DFT results

Task: estimate the MS1 result for ordered Hf0.5Zr0.5Au5Ag2 (Cmmm).
Answer: near-Fermi-level density of states (DOS, window half-width ≈ 0.4 eV) 0.339 states/eV per atom

Q: What does SOGGA give for the S_Cl defect in Rb2NbCl6 (Fm-3m) (1/24 substitution)?
A: The near-Fermi-level density of states (DOS, window half-width ≈ 0.4 eV) is 0.683 states/eV per atom.

Task: estimate the HSE06 result for a neutral Ga vacancy (4-fold site) in Sr2Pt4Ga3Bi (C222) (30-atom cell).
Answer: near-Fermi-level density of states (DOS, window half-width ≈ 0.4 eV) 0.393 states/eV per atom

Q: What does r2SCAN+rVV10 give for the V_Mo⁰ defect (site 2 of 3) in Mo7Ag (P4/mmm) (32-atom supercell)?
A: The near-Fermi-level density of states (DOS, window half-width ≈ 0.4 eV) is 0.820 states/eV per atom.

Task: estimate the r²SCAN result for the Cu_Pd defect (next to 3 Co and 9 Pd) in Co2PdNi (P3m1) (12.5% Cu doping) (remark: doubtful: the average over energy may be far from the value at the Fermi level itself, and can even change the other way).
Answer: near-Fermi-level density of states (DOS, window half-width ≈ 0.4 eV) 0.893 states/eV per atom

Q: What does LDA give for Sr2FeO3Br (P4/nmm)?
A: The near-Fermi-level density of states (DOS, window half-width ≈ 0.4 eV) is 0.379 states/eV per atom and the highest spin moment of any atom is 3.482 μB.

Q: What does r²SCAN give for the V_La⁰ defect in LaCo2Zn5 (Immm) (32-atom supercell)?
A: The near-Fermi-level density of states (DOS, window half-width ≈ 0.4 eV) is 0.637 states/eV per atom.

Task: estimate the optB86b-vdW result for Nb substituting for Ta in Ba3Ta2O7 (I4/mmm) (25% Nb).
Answer: near-Fermi-level density of states (DOS, window half-width ≈ 0.4 eV) 0.255 states/eV per atom

Task: estimate the r²SCAN result for the Ca_i⁰ defect in Sr2Ca2Zn3 (R-3m) (28-atom supercell).
Answer: near-Fermi-level density of states (DOS, window half-width ≈ 0.4 eV) 0.761 states/eV per atom

Task: estimate the MS-PBEl result for the V_W⁰ defect in Nb6WZn (I4/mmm) (32-atom supercell).
Answer: near-Fermi-level density of states (DOS, window half-width ≈ 0.4 eV) 1.022 states/eV per atom

Q: What does r2SCAN-L give for Mg substituting for Na in NaInGe (F-43m) (1 in 8)?
A: The near-Fermi-level density of states (DOS, window half-width ≈ 0.4 eV) is 0.158 states/eV per atom.

Task: estimate the HISS result for the B_C defect (next to 6 Zr) in ZrTaCSn (P-3m1) (1/8 substitution).
Answer: near-Fermi-level density of states (DOS, window half-width ≈ 0.4 eV) 0.286 states/eV per atom

Task: estimate the PBEsol result for the Zn_i⁰ defect in BaMgZn2Al2 (P-3m1) (24-atom supercell).
Answer: near-Fermi-level density of states (DOS, window half-width ≈ 0.4 eV) 0.449 states/eV per atom

Task: estimate the HSE06 result for Mg12In3Bi (P4/mmm) (remark: doubtful).
Answer: near-Fermi-level density of states (DOS, window half-width ≈ 0.4 eV) 0.327 states/eV per atom

Task: estimate the OFR2 result for LaCu4P3 (P4/mmm).
Answer: near-Fermi-level density of states (DOS, window half-width ≈ 0.4 eV) 0.365 states/eV per atom

Q: What does PBEsol give for the Fe_Ru defect in ordered RuGe0.5Si0.5 (Fm-3m) (1/16 substitution)?
A: The near-Fermi-level density of states (DOS, window half-width ≈ 0.4 eV) is 0.221 states/eV per atom.

Task: estimate the r2SCAN+SOC result for the V_Ti⁰ defect (site 2 of 2) in Ti3TaNb2Ru6 (P-3m1) (36-atom supercell).
Answer: near-Fermi-level density of states (DOS, window half-width ≈ 0.4 eV) 0.710 states/eV per atom

Task: estimate the r²SCAN result for the Ar_i⁰ defect in ordered Nb2In0.5Ga0.5C (P-6m2) (32-atom supercell).
Answer: near-Fermi-level density of states (DOS, window half-width ≈ 0.4 eV) 0.396 states/eV per atom

Q: What does rVV10 give for the I_S defect in 1T-tantalum disulfide (P-3m1) (25% I doping)?
A: The near-Fermi-level density of states (DOS, window half-width ≈ 0.4 eV) is 0.578 states/eV per atom.

Task: estimate the HSE06 result for the V_Tc⁰ defect in FeSi-type TcSi (32-atom supercell).
Answer: near-Fermi-level density of states (DOS, window half-width ≈ 0.4 eV) 0.506 states/eV per atom

Task: estimate the SOGGA11 result for the V_Pt⁰ defect (next to 3 Al, 5 Cu and 3 Pt) in Pt4Cu3Al3 (P1) (30-atom supercell).
Answer: near-Fermi-level density of states (DOS, window half-width ≈ 0.4 eV) 0.396 states/eV per atom

Task: estimate the HSEsol result for a neutral Mg-on-Zn antisite in MgRh2Zn (P4/mmm) (32-atom cell).
Answer: near-Fermi-level density of states (DOS, window half-width ≈ 0.4 eV) 0.374 states/eV per atom

Q: What does PBEsol give for the Br_Se defect (site 1 of 3) in La8As3Se5 (R-3m) (1/10 substitution)?
A: The near-Fermi-level density of states (DOS, window half-width ≈ 0.4 eV) is 0.498 states/eV per atom.

Task: estimate the r²SCAN result for the Pb_Cu defect in Cu3AsS4 (P-43m) (1/12 substitution).
Answer: near-Fermi-level density of states (DOS, window half-width ≈ 0.4 eV) 0.373 states/eV per atom

Task: estimate the r²SCAN result for Ba2CaPt7Al2 (R-3m).
Answer: near-Fermi-level density of states (DOS, window half-width ≈ 0.4 eV) 0.361 states/eV per atom

Task: estimate the PBEsol result for the V_Y⁰ defect in Y2GaSnGe (P21/m) (30-atom supercell).
Answer: near-Fermi-level density of states (DOS, window half-width ≈ 0.4 eV) 0.587 states/eV per atom

Q: What does PBEsol give for Pt substituting for Cu in Ag3CuCo2Sn2 (R-3m) (1 in 4)?
A: The near-Fermi-level density of states (DOS, window half-width ≈ 0.4 eV) is 0.629 states/eV per atom, the spin polarization ratio near the Fermi energy is -29.81 % and the highest spin moment of any atom is 0.825 μB.

Task: estimate the r²SCAN result for TiNb3C2P2 (P3m1).
Answer: near-Fermi-level density of states (DOS, window half-width ≈ 0.4 eV) 0.276 states/eV per atom

Task: estimate the r²SCAN result for Sr6AuN (C2/m).
Answer: near-Fermi-level density of states (DOS, window half-width ≈ 0.4 eV) 0.722 states/eV per atom

Q: What does r²SCAN give for ordered Hf0.5Ti0.5In0.5Al0.5 (I4/mmm)?
A: The near-Fermi-level density of states (DOS, window half-width ≈ 0.4 eV) is 0.669 states/eV per atom, the G_VRH is 63.19 GPa, the E_VRH is 159.4 GPa, the energy relative to the composition-weighted average of Ti2InAl and Hf2InAl in their P4/mmm forms is 2.996 meV/atom, the Poisson's ratio νH in the Hill approximation is 0.262 and the longitudinal wave speed cL in a polycrystal is 4.898 km/s.

Task: estimate the HISS result for the Bi_Sb defect (3-fold site) in BaSb3 (C2/m) (1/24 substitution).
Answer: near-Fermi-level density of states (DOS, window half-width ≈ 0.4 eV) 0.075 states/eV per atom

Q: What does HSE06 give for Sc3CoIn2 (P4/mmm)?
A: The near-Fermi-level density of states (DOS, window half-width ≈ 0.4 eV) is 0.297 states/eV per atom, the spin polarization ratio near the Fermi energy is 11.13 % and the highest spin moment of any atom is 1.793 μB.